Within r2SCAN+rVV10, a surface Ir atom (bonded to 9 Ir, and to Cl of the adsorbate; 0.1 Å above the adsorbate-free surface's top heavy atom) beside intact adsorbed SiMe3Cl on bare Ir(111) (coverage 0.98 per nm²) (remark: at best metastable, as a reacted form is lower) is found to have a shortest Ir-Ir bond distance of 2.71 Å, a longest Ir-Ir bond distance of 2.74 Å and an Ir(surface)-Cl(adsorbate) bond distance of 2.58 Å.